A (111) slab of damiaoite (In₂Pt) (t_film = 7.3 Å) was studied in PBEsol (remark: doubtful), where its density of states within about 0.2 eV of the Fermi level equals 0.567 states/eV per atom.